hexagonal Zr4InSiC2 [No. 187], neutral Si_{In}, cell size N_atoms = 32
functional: r2SCAN meta-GGA
density of states within about 0.4 eV of the Fermi level: 0.338 states/eV per atom

orthorhombic Hf2NiSi3 [No. 69]
functional: HSE06 hybrid DFT
remark: doubtful: it includes the strain energy of another functional's geometry
formation energy: -0.73 eV per atom

(1 1 0)-oriented tetragonal RuRhPt2Al4 surface [No. 99], 10.9 Å thick film
functional: r²SCAN+SOC
density of states within about 0.2 eV of the Fermi level: 0.313 states/eV per atom

(0 1 0)-oriented orthorhombic GaAlAsSb surface [No. 25], 18.8 Å thick film
functional: r2SCAN meta-GGA
surface energy: 0.65 J/m²

HfFeIrGa [F-43m], (110) surface, 4.3 Å film
functional: MS0
work function: 4.17 eV

Co3Ag2Al [C2/m], (100) surface, 8.1 Å film
functional: SOGGA
remark: doubtful: it includes the strain energy of another functional's geometry
surface energy: 2.00 J/m²

monoclinic Ti5NbC2 [No. 6]
functional: GGA-PBEsol
formation energy: -0.43 eV per atom

Pt3In2 [P63/mmc], Ru substituting for In (site 3 of 3), 1 in 16
functional: SevenNet-0 (machine-learned potential)
substitution energy: 2.97 eV

monoclinic ScAgTiSeS3 [No. 12]
functional: PET-OMAD-S (machine-learned potential)
bulk modulus: 74 GPa

triclinic VO2 (vanadium(IV) oxide) [No. 2]
functional: PBEsol+DMFT
largest lasting moment of a d shell in the paramagnet: 1.894 μB
largest instantaneous moment of a d shell: 2.149 μB

monoclinic PdNb2S2Se4 [No. 12], neutral O_{i}, cell size N_atoms = 27
functional: optB88-vdW
density of states within about 0.4 eV of the Fermi level: 0.202 states/eV per atom

orthorhombic WReS4 [No. 59], ultrathin sheet, layer count 2
functional: HSEsol
remark: doubtful
work function: 4.40 eV